(100) germanium with a 2×1 dimer reconstruction and every dimer atom singly H-terminated, etch step (*Ge)2(*GeH)Ge• + CHF3(g) → (*Ge)2(*GeH)GeF + CHF2(g) (the dangling bond taking F from CHF3), computational cell spanning 1.28 nm² in the surface plane / transition-state theory on HSE06-D3(BJ)//r²SCAN+rVV10 (remark: this method missed its lab check on barriers; semilocal DFT tends to lower or remove radicals' barriers) / base-10 logarithm of the reaction rate in s⁻¹ per unoccupied site, starting from the gaseous reactant at 1 Torr and 25 °C -22.0 / base-10 logarithm of the reaction rate in s⁻¹ per unoccupied site, starting from the gaseous reactant at 1 Torr and 250 °C -11.0 / base-10 logarithm of the reaction rate in s⁻¹ per unoccupied site, starting from the gaseous reactant at 1 Torr and 600 °C -5.0 / common logarithm of the rate coefficient in s⁻¹ for crossing the barrier from the adsorbed state at 25 °C -14.1 / common logarithm of the rate coefficient in s⁻¹ for crossing the barrier from the adsorbed state at 250 °C -2.4
Si(111) with a single hydrogen atom chemisorbed on each first-layer silicon atom, etch step (*Si)3Si(OCH3) + HCl(g) → (*Si)2SiCl(OCH3) + *SiH (HCl breaking the Si-Si back bond), computational cell spanning 1.15 nm² in the surface plane / transition-state theory on HSE06-D3(BJ)//r²SCAN+rVV10 with a ωB97M-V cluster correction (remark: r2SCAN+rVV10 missed its lab check on barriers) / base-10 logarithm of the reaction rate in s⁻¹ per unoccupied site, starting from the gaseous reactant at 1 Torr and 25 °C -25.4 / base-10 logarithm of the reaction rate in s⁻¹ per unoccupied site, starting from the gaseous reactant at 1 Torr and 250 °C -13.2 / base-10 logarithm of the reaction rate in s⁻¹ per unoccupied site, starting from the gaseous reactant at 1 Torr and 600 °C -6.7 / common logarithm of the rate coefficient in s⁻¹ for crossing the barrier from the adsorbed state at 25 °C -20.2 / common logarithm of the rate coefficient in s⁻¹ for crossing the barrier from the adsorbed state at 250 °C -6.2 / common logarithm of the rate coefficient in s⁻¹ for crossing the barrier from the adsorbed state at 600 °C 1.3
hydroxylated α-quartz SiO2(10-10) with 7.6 vicinal silanols nm⁻², etch step (*O)Si(OH)3 + H2O(g) → *OH + Si(OH)4(g) (H2O breaking the last Si-O back bond, with a neighbouring group of the surface as the proton's relay; once the site has reacted with 2 H2O), computational cell spanning 1.31 nm² in the surface plane / transition-state theory on RPBE//r²SCAN+rVV10 (remark: r2SCAN+rVV10 missed its lab check on barriers) / base-10 logarithm of the reaction rate in s⁻¹ per unoccupied site, starting from the gaseous reactant at 1 Torr and 25 °C -27.0 / base-10 logarithm of the reaction rate in s⁻¹ per unoccupied site, starting from the gaseous reactant at 1 Torr and 250 °C -14.9 / base-10 logarithm of the reaction rate in s⁻¹ per unoccupied site, starting from the gaseous reactant at 1 Torr and 600 °C -8.4 / common logarithm of the rate coefficient in s⁻¹ for crossing the barrier from the adsorbed state at 25 °C -20.6 / common logarithm of the rate coefficient in s⁻¹ for crossing the barrier from the adsorbed state at 250 °C -6.4 / common logarithm of the rate coefficient in s⁻¹ for crossing the barrier from the adsorbed state at 600 °C 1.1
clean (2×2)-reconstructed GaAs(111)A surface, reaction Sb(CH3)3(g) → Sb(CH3)2* + CH3* (dissociative adsorption; Sb(CH3)2 goes to the Ga atom and CH3 to the As atom) at two bonded surface atoms (bare Ga and bare As), cell cross-section 1.66 nm² parallel to the surface / transition-state theory on rev-vdW-DF2//r²SCAN+rVV10 (remark: r2SCAN+rVV10 missed its lab check on barriers; a structure isn't fully relaxed) / log₁₀ of the rate of crossing the barrier from the gas, per free site, in s⁻¹, at p = 1 Torr and T = 400 °C -11.6 / log₁₀ of the rate of crossing the barrier from the gas, per free site, in s⁻¹, at p = 1 Torr and T = 550 °C -9.2 / log₁₀ of the rate of crossing the barrier from the gas, per free site, in s⁻¹, at p = 1 Torr and T = 700 °C -7.4 / log10 of the rate coefficient in s⁻¹ for crossing the barrier out of the adsorbed state at 400 °C -4.2 / log10 of the rate coefficient in s⁻¹ for crossing the barrier out of the adsorbed state at 550 °C -1.0 / log10 of the rate coefficient in s⁻¹ for crossing the barrier out of the adsorbed state at 700 °C 1.2
AlN(10-10), with one F on each top Al and one H on each top N, etch step *NH + HI(g) → I (on 1 Al) + *NH-H (HI splitting its H-I bond), 0.93 nm² cell / transition-state theory on r²SCAN+rVV10 (remark: not checked against measurements) / base-10 logarithm of the reaction rate in s⁻¹ per unoccupied site, starting from the gaseous reactant at 1 Torr and 25 °C -32.8 / base-10 logarithm of the reaction rate in s⁻¹ per unoccupied site, starting from the gaseous reactant at 1 Torr and 250 °C -17.9 / base-10 logarithm of the reaction rate in s⁻¹ per unoccupied site, starting from the gaseous reactant at 1 Torr and 600 °C -9.8 / common logarithm of the rate coefficient in s⁻¹ for crossing the barrier from the adsorbed state at 25 °C -29.6 / common logarithm of the rate coefficient in s⁻¹ for crossing the barrier from the adsorbed state at 250 °C -12.0 / common logarithm of the rate coefficient in s⁻¹ for crossing the barrier from the adsorbed state at 600 °C -2.6
fluorine-passivated wurtzite ZnO(10-10) with 11.9 fluorine atoms per nm², ligand transfer F* + WCl6 → Cl* + WFCl5, which hands Cl to a top Zn atom (originally bonded to 4 F and 1 O), simulation cell with a 1.34 nm² cross-section parallel to the surface / transition-state theory on r²SCAN+rVV10 (remark: this method missed its lab check on barriers; the surface is metastable, as it has a lower form) / log10 of the rate per vacant site in s⁻¹ for barrier crossing from the gas phase, 1 Torr and 150 °C 0.6 / log10 of the rate per vacant site in s⁻¹ for barrier crossing from the gas phase, 1 Torr and 250 °C 0.6 / log10 of the rate per vacant site in s⁻¹ for barrier crossing from the gas phase, 1 Torr and 350 °C 0.7 / log10 of the unimolecular rate constant in s⁻¹ at 150 °C, adsorbed state to transition state 5.6 / log10 of the unimolecular rate constant in s⁻¹ at 250 °C, adsorbed state to transition state 6.9 / log10 of the unimolecular rate constant in s⁻¹ at 350 °C, adsorbed state to transition state 7.8
β-Si3N4(0001) functionalized with 6.0 NH2 and 6.0 NH per square nanometer, reaction N-SiH(NH2)2* + NH3 → N-Si(NH2)3* + H2 (co-reactant's ligand exchange; following N-H* + SiH2Cl2 → N-SiH2Cl* + HCl and then N-SiH2Cl* + NH3 → N-SiH2(NH2)* + HCl and then N-SiH2(NH2)* + NH3 → N-SiH(NH2)2* + H2; the grafted Si is bonded to one NH of the surface), calculated in a cell of 1.50 square nanometers / transition-state theory on HSE06-D3(BJ)//r²SCAN+rVV10 with a CCSD(T) cluster correction (remark: r2SCAN+rVV10 missed its lab check on barriers; a higher saddle may lie on the way) / base-10 logarithm of the forward reaction rate (s⁻¹ per vacant site) for the gaseous reactant at 1 Torr and 100 °C -17.5 / base-10 logarithm of the forward reaction rate (s⁻¹ per vacant site) for the gaseous reactant at 1 Torr and 200 °C -13.4 / base-10 logarithm of the forward reaction rate (s⁻¹ per vacant site) for the gaseous reactant at 1 Torr and 300 °C -10.7 / base-10 logarithm of the forward reaction rate (s⁻¹ per vacant site) for the gaseous reactant at 1 Torr and 400 °C -8.8 / common logarithm of the rate coefficient in s⁻¹ for reaction from the adsorbed state at T = 100 °C -12.1 / common logarithm of the rate coefficient in s⁻¹ for reaction from the adsorbed state at T = 200 °C -7.2
clean α-MoO3(010), ligand transfer O* + CH3COCl → O-CO(CH3)* + Cl*, which hands Cl to a top Mo atom (originally bonded to 6 O), simulation cell with a 1.29 nm² cross-section parallel to the surface / transition-state theory on rev-vdW-DF2//r²SCAN+rVV10 (remark: not checked against measurements; the slab may be too thin) / log10 of the rate per vacant site in s⁻¹ for barrier crossing from the gas phase, 1 Torr and 150 °C -11.5 / log10 of the rate per vacant site in s⁻¹ for barrier crossing from the gas phase, 1 Torr and 250 °C -9.1 / log10 of the rate per vacant site in s⁻¹ for barrier crossing from the gas phase, 1 Torr and 350 °C -7.5 / log10 of the unimolecular rate constant in s⁻¹ at 150 °C, adsorbed state to transition state -2.6 / log10 of the unimolecular rate constant in s⁻¹ at 250 °C, adsorbed state to transition state 0.2 / log10 of the unimolecular rate constant in s⁻¹ at 350 °C, adsorbed state to transition state 2.1